compound; space group; case; method; remark; result
the reaction O3* → O2* + O* on Ru(10-15) precovered with 8.9 O per nm²; -; 1.35 nm² cell; harmonic transition-state theory on r2SCAN+rVV10//rev-vdW-DF2; "the same calculation in rev-vdW-DF2 missed its lab check on clean surfaces' barriers; an adsorbed state may be short-lived; it may split as it lands; the layer rearranges into a higher form than its reference, and a lower one may exist; the search may have missed a lower arrangement of the layer; the barrier may be far too high, as the top wasn't joined to the reactant; no saddle, as the path falls straight to the products"; "log10 of the forward rate constant in s⁻¹ (200 °C) 8.8; log10 of the forward rate constant in s⁻¹ (300 °C) 9.6; log10 of the forward rate constant in s⁻¹ (400 °C) 10.1"
gaseous Si(nBu)Cl2; -; name: butyldichlorosilicon; binary-encounter-Bethe (BEB) theory on G0W0 levels//ωB97X-D3(BJ); not checked against measurements; "electron-impact ionization rate coefficient (Maxwellian electrons, kT = 2 eV) 4.9e-16 m³/s; electron-impact ionization rate coefficient (Maxwellian electrons, kT = 3 eV) 4.1e-15 m³/s; electron-impact ionization rate coefficient (Maxwellian electrons, kT = 5 eV) 2.8e-14 m³/s; electron-impact ionization rate coefficient (Maxwellian electrons, kT = 10 eV) 1.5e-13 m³/s"
gaseous W(CO)4(PMe3); -; name: tetracarbonyl(trimethylphosphine)tungsten; ωB97X-D3(BJ); -; largest C-W-P angle 180 degrees
amorphous InGaZnO4 with a surface OH density of 6.9 nm⁻²; -; "band of the Si-H stretch of SiH2 bonded to two O (the lower in wavenumber of 2 such; one mode per cell) at the reacting site after the step O-H* + O-SiH2(NHtBu)* → (O)2SiH2* + tBuNH2 (earlier: SiH2(NHtBu)2 binds at O-H and loses NHtBu as tBuNH2), 1.2 nm² cell"; r2SCAN+rVV10; "such values missed their lab check in r2SCAN+rVV10; one small patch, and a learned potential made the glass; the product may have lower forms"; "harmonic wavenumber 2112 cm-1; anharmonic wavenumber (Morse estimate) 2031 cm-1; harmonic wavenumber with D in place of H 1518 cm-1"
W; Pm-3n; Zn on W's site, the lowest of the inequivalent sites; DFT-r2SCAN; -; "Bader charge of Zn -0.25 e; magnetic moment of Zn 0 μB; relaxation volume -3.6 Å³; shortest Zn-W distance 2.80 Å"
Si–Ge bond cleavage in Si(OH)3-Ge(SiH3)3 (a cluster model of SiGe) by OH⁻ in aqueous solution; -; 3 further explicit waters, etchant at 1 mol/L, associative path; LC-ωPBE-D3(BJ)/SMD//B3LYP-D4; "this method missed its lab check; in ωB97M-V/SMD it lies below a neighboring minimum, so is no barrier from that side"; Gibbs energy of the second transition state relative to the separated reactants (Si-Ge breaks, 25 °C) 14.5 kJ/mol
the product complex of the gas-phase ligand exchange AlH(CH3)2 + Al(N(CH3)2)3 → Al(N(CH3)2)(CH3)2 + AlH(N(CH3)2)2; -; singlet; ωB97M-V//ωB97X-D3(BJ); not checked against measurements; enthalpy at 298 K relative to the separated reactants -246.7 kJ/mol
hafnium oxide; Pca21; complex formed by substitutional Ta on the Hf site and substitutional Si on the Hf site, charge -2, spin 1/2, about C1 symmetry, nucleus: O with 1 Ta at 1.99 Å and 2 Hf at 2.05 to 2.15 Å, 1.99 Å from the atom with the most spin; r2SCAN on HSE06 geometries; "the electron may be partly the host's own; in a test radical the isotropic part was over 25% off the all-electron value"; "isotropic ¹⁷O hyperfine coupling a 0.77 MHz; axial ¹⁷O hyperfine coupling b (A∥ = a + 2b) -2.61 MHz"
amorphous In-Ga-Zn oxide (In:Ga:Zn = 2:1:3); -; "Zn atom (bonded to 5 O; 2.54 Å from the defect) at interstitial H (charge -1; as a hydroxyl; nearest metals Zn at 2.3 Å, Zn at 2.4 Å, Zn at 2.5 Å, Zn at 2.6 Å and In at 2.8 Å)"; LAK on r2SCAN geometries; "such values missed their lab check; a learned potential made the glass; metals trap two of the electrons, and in HSE06 such forms are almost never as stable as charge +1; includes a lasting rearrangement of the glass"; quadrupole coupling C_Q of ⁶⁷Zn 26.6 MHz
the reaction MoO2I2* → MoOI2* + O* on Mo(110) precovered with 10.7 H per nm²; -; 1.12 nm² cell; r2SCAN+rVV10//rev-vdW-DF2; "the same calculation in rev-vdW-DF2 missed its lab check on clean surfaces' barriers; it may split as it lands"; activation barrier from the adsorbed reactant 0.21 eV
tetragonal (P42/nmc) HfO2 with K on 6.25% of the cation sites and compensating vacancies on 4.69% of the O sites; -; stress-free, one quasi-random Hf30K2O61 cell; r2SCAN+rVV10; "the tetragonal cell is distorted, and is tetragonal only on average; the cell is held, and may deform if free"; "mean Born effective charge of K 1.21 e; mean Born effective charge of Hf 5.16 e; mean Born effective charge of O -2.58 e"
Pd diffusion along the Σ11 [1-10] symmetric tilt boundary with a (113) boundary plane in fcc Rh; -; -; RPBE; the same calculation in r2SCAN missed its lab check; "activation energy including any defect formation (along [1-10]) 2.24 eV; activation energy including any defect formation (along [33-2]) 3.08 eV; activation energy in the easiest direction minus the bulk's -1.07 eV; activation energy in the easiest direction minus the bulk's, plus the segregation energy -1.23 eV"
α-alumina; -; complex formed by substitutional Si on the Al site and substitutional C on the Al site, charge +1, spin 1/2, about C3 symmetry, nucleus: O with 1 C at 1.39 Å and 3 Al at 1.97 to 2.17 Å, 1.39 Å from the atom with the most spin, mean of 3 alike; DFT-HSE06; -; "principal ¹⁷O hyperfine value (smallest in size) -0.19 MHz; principal ¹⁷O hyperfine value (middle in size) -3.07 MHz; principal ¹⁷O hyperfine value (largest in size) -42.5 MHz; core-polarization part of the isotropic ¹⁷O hyperfine coupling 8.12 MHz"
amorphous In-Ga-O with In:Ga = 1:5; -; "O atom (bonded to 2 In and 1 Ga; 3.49 Å from the defect) at interstitial H (charge -1; as a hydroxyl; nearest metals Ga at 2.4 Å, In at 2.6 Å, Ga at 2.7 Å, Ga at 2.9 Å and Ga at 2.9 Å)"; DFT-r2SCAN; "not checked against measurements; a learned potential made the glass; metals trap two of the electrons, and in HSE06 such forms are almost never as stable as charge +1; without the cell's charged background, about 0.2 eV higher per unit of positive charge; with the core hole its sign may differ"; "initial-state O 1s binding-energy shift (relative to its element's mean in the defect-free film) 0.17 eV; initial-state O 1s binding-energy shift (relative to the same atom without the defect) 0.10 eV"
InAs(110) (clean surface); -; etch step CH2F2(g) → CH2F (on 1 As) + F (on 1 In) (CH2F2 breaking its C-F bond), 1.57 nm² cell; r2SCAN+rVV10; charges from the smooth valence density; "total Bader charge of the atoms that came from the gas (at the transition state) -0.28 e; total Bader charge of the atoms that came from the gas (with the products adsorbed) -0.92 e"
ordered AlSb0.75As0.25; P-43m; Cr interstitial, an ordered alloy; DD-RSH-CAM; -; "distance from the Cr atom to its nearest neighbour, Al (charge +2) 2.84 Å; distance from the Cr atom to its nearest neighbour, Al (charge +1) 2.80 Å"
ordered Hf0.5Zr0.5O2; Pc; complex formed by substitutional W on the Hf site and substitutional La on the Zr site, polar orthorhombic phase, Hf and Zr in alternate (001) planes, charge -2, spin 3/2, about C1 symmetry; DD-PBE0 on HSE06 geometries; -; "net spin on all the Hf atoms 0.05 electrons; net spin on all the La atoms 0.01 electrons; net spin on all the O atoms 0.68 electrons; net spin on all the W atoms 2.12 electrons; net spin on all the Zr atoms 0.14 electrons"
aluminum; Fm-3m; randomly distributed Ar_Al substitutional defects, 2.9 per 100 lattice sites; DFT-PBEsol; many defects may have changed form on relaxing; "typical distance from Ar to the nearest Ar 4.44 Å; typical distance from Ar to the nearest Al 2.93 Å; typical distance from Al to the nearest Al 2.78 Å"
Si(111) with one Cl on each top Si atom; -; etch step F(g) → F (on the site's own Si), with none of the surface's bonds parted (the first reaction of F• near the Si-Si back bond of (*Si)3SiCl), 1.15 nm² cell; HSE06-D3(BJ)//r2SCAN+rVV10; "not checked against measurements; its electronic state is in doubt"; reaction energy (from the separated reactants to the product) -2.49 eV
polar orthorhombic (Pca21) ZrO2 with Sc on 12.5% of the cation sites and W on 6.25% of the cation sites; -; stress-free, one quasi-random Zr26Sc4W2O64 cell, uniform polarization reversal with oxygen crossing the cation planes, through Pbcm; DFT (LDA); "the same calculation in r2SCAN+rVV10 missed its lab check; real films switch at far lower fields"; "intrinsic coercive field from the path's steepest slope (forward) 15.5 MV/cm; intrinsic coercive field from the path's steepest slope (backward) 16.7 MV/cm"
gaseous Hf(EtCp); -; name: (ethylcyclopentadienyl)hafnium; binary-encounter-Bethe (BEB) theory on Hartree-Fock orbitals with an ωB97M-V threshold; "not checked against measurements; its ionization threshold is unsure"; "total electron-impact ionization cross section at 8 eV 1.85 Å²; total electron-impact ionization cross section at 10 eV 3.61 Å²; total electron-impact ionization cross section at 12 eV 5.45 Å²"
amorphous In-Ga-Zn oxide (In:Ga:Zn = 1:3:6); -; "Zn atom (bonded to 4 O; 3.81 Å from the defect) at an O vacancy (charge +2; the missing O was bonded to 1 Ga and 3 Zn; nearest metals Zn at 2.3 Å, Zn at 2.5 Å, Zn at 2.6 Å, Ga at 2.8 Å and Zn at 3.2 Å)"; LAK on r2SCAN geometries; "such values missed their lab check; a learned potential made the glass; includes a lasting rearrangement of the glass"; quadrupole coupling C_Q of ⁶⁷Zn -24.0 MHz
a-SiO2 with 4.1 F/nm²; -; ligand transfer F* + GeCl4 → Cl* + GeFCl3, which hands Cl to a top Si atom (originally bonded to 3 O and 1 F), 1.45 nm² cell; rev-vdW-DF2//r2SCAN+rVV10; "r2SCAN+rVV10 missed its lab check on barriers; one patch of a glass that a learned potential made; the surface is metastable, as it has a lower form"; "activation barrier (from the adsorbed state) 1.99 eV; transition-state energy (relative to the separated reactants) 1.53 eV; reverse barrier (from the adsorbed products) 0.82 eV; overall barrier (largest rise from any state to a later one, desorption included) 1.99 eV"
wet-etch step in which aqueous F⁻ with NH4⁺ cleaves the Si-Si bond of SiH2F-SiH3 (cluster model of Si); -; 3 further explicit waters, etchant at 1 mol/L, its parts already together, associative path; PBE0-D3(BJ)/SMD//B3LYP-D4; "this method missed its lab check; the change with temperature is unreliable"; log10 of the Eyring rate per bond in s⁻¹ (80 °C, 1 mol/L of preassociated etchant) 1.5